DFT results

Calculations on the reaction Ir(Cp)* + O* → Ir* + cyclo[CH(O)CHCHCHCH]* on Ir(100) with rev-vdW-DF2 (remark: this method puts whole depositions too far uphill) yield a ΔE_r (each adsorbed species calculated separately) of 0.61 eV.

Calculations on the reaction Rh(MeCp)(chd)* + H* → Rh(chd)* + MeCpH* on Rh(211) (MeCpH: 1-methylcyclopentadiene, chd: 1,3-cyclohexadiene) with optB88-vdW//rev-vdW-DF2 (remark: this method puts whole depositions too far uphill; an adsorbate's ring lies on the surface, and has nearly left its metal) yield a ΔE_r (each adsorbed species calculated separately) of -1.83 eV.